Calculated properties

compound	space group	system	functional	remark	formation energy E_f [eV]
Ba3MgLa3Se8	R-3m	neutral La vacancy, 30-atom cell, from the pure elements	HSE06	doubtful: it includes the strain energy of another functional's geometry	5.1
Ti3NTe	Cmcm	neutral Ti vacancy (site 1 of 2), 30-atom cell, from the pure elements	PBEsol	-	2.5